DFT results

BaGa2Se2Te2 (space group Cccm); PET-OMAD-S (machine-learned potential) (remark: without LO-TO splitting); highest zone-center phonon: 253 cm⁻¹
Rb2NaAgTiTe4 (space group C222); DFT (r2SCAN) (remark: without LO-TO splitting); highest zone-center phonon: 281 cm⁻¹